- AgCuMg₂Cs₂Se₄ (C2/m, No. 12): PET-OMat-S (machine-learned potential) (remark: doubtful: the cell and its end members may not have kept one structure) mixing energy relative to CsMgCuSe₂ and CsMgAgSe₂ in the Cmme structure -0.776 meV/atom